Calculated properties

| compound | symmetry | case | method | remark | density of states within about 0.2 eV of the Fermi level [states/eV per atom] |
|---|---|---|---|---|---|
| HfSc₂Ge₂ | P4/mbm | - | HSEsol | - | 0.577 |
| Ti6RhCu | I4/mmm | (100) surface, 8.5 Å film | r²SCAN | - | 1.226 |
| InCo₂Nb₂ (100) | P4/mbm | 7.0 Å thick film | r²SCAN+rVV10 | - | 0.875 |
| Al₅Si (10-10) | P-62m | 4.2 Å thick film | r²SCAN | doubtful | 0.471 |
| NbZr₄N₄ (100) | I4/m | 14.1 Å thick film | HSEsol | - | 0.279 |
| WTiSiGe3 | C2 | - | MGGAC | - | 0.307 |
| Al₅Sc₄Ba | P4/mmm | - | HSE03 | - | 0.451 |
| VW2Si6 | I4/mmm | (110) surface, 6.7 Å film | optB88-vdW | - | 0.777 |